Calculated properties

In8Bi4SeS3 (space group C222)
functional: HSE06
remark: doubtful: the cell and its end members may not have kept one structure
energy relative to the composition-weighted average of In2BiSe and In2BiS in their I41/amd forms: 1.480 meV/atom

In8Bi4Se3S (space group No. 21)
functional: PBEsol
remark: doubtful: the cell and its end members may not have kept one structure
energy relative to the composition-weighted average of In2BiSe and In2BiS in their I41/amd forms: 1.350 meV/atom